DFT results

| compound | symmetry | system | method | remark | relative energy vs. Pmma ordering [meV/atom] |
|---|---|---|---|---|---|
| SnPbO2 | I-4m2 | - | SevenNet-l3i5 (machine-learned potential) | doubtful: it includes the strain energy of another functional's geometry | 2.895 |
| SiGe | Cm | - | Tersoff (force field) | - | -0.239 |
| TaSbO5 | Amm2 | - | DFT-PBEsol | - | -4.204 |
| SnSi | F-43m | Pmm2 order with 100% unlike pairs | GFN1-xTB (tight binding) | - | 168.0 |